At the r²SCAN level, TiZrZn2O6 in C2/m, monoclinic (biaxial ε∥ = +2%, (001) plane) shows an energy difference ΔE with respect to the unstrained lattice of 7.148 meV per atom and an average of the two in-plane principal stresses (tension taken as positive) of 4.551 GPa.
According to LDA, ZnMgO2 in R-3m, rhombohedral ((0001) biaxial strain, ε∥ = -2.4%, ε⊥ = 0) has an energy difference ΔE with respect to the unstrained lattice of 15.74 meV per atom and an average of the two in-plane principal stresses (tension taken as positive) of -11.78 GPa.
At the MACE-MPA-0 (machine-learned potential) level, MoWC in Pnc2, orthorhombic (uniaxial [100] strain of +3%, laterally clamped) shows an energy difference ΔE with respect to the unstrained lattice of 16.98 meV per atom and an axial stress under uniaxial loading (tensile positive) of 13.86 GPa.
According to PET-MAD-S 1.6 (machine-learned potential), HT-clinoenstatite magnesium metasilicate (biaxial ε∥ = -3%, (001) plane) has an energy difference ΔE with respect to the unstrained lattice of 11.69 meV per atom and an average of the two in-plane principal stresses (tension taken as positive) of -5.889 GPa.
According to GFN1-xTB (tight binding), GaAlPAs in Pmm2 (-1.6% uniaxial strain along [010]) has an energy difference ΔE with respect to the unstrained lattice of 1.670 meV per atom and an axial stress under uniaxial loading (tensile positive) of -1.542 GPa.
According to PBEsol, CdHgS2 in P3m1 (+1.5% biaxial strain in the (0001) plane) has an energy difference ΔE with respect to the unstrained lattice of 3.128 meV per atom and an average of the two in-plane principal stresses (tension taken as positive) of 1.420 GPa.
According to MACE-MPA-0 (machine-learned potential), sodium iodide in Fm-3m, cubic ((001) biaxial strain, ε∥ = +2.4%, ε⊥ = 0) has an energy difference ΔE with respect to the unstrained lattice of 4.173 meV per atom and an average of the two in-plane principal stresses (tension taken as positive) of 0.743 GPa.
According to PET-MAD-S 1.6 (machine-learned potential), Ga3AsSb2 in P3m1, trigonal (ε_[1-100] = +3.6%, uniaxial) has an energy difference ΔE with respect to the unstrained lattice of 9.010 meV per atom and an axial stress under uniaxial loading (tensile positive) of 3.009 GPa.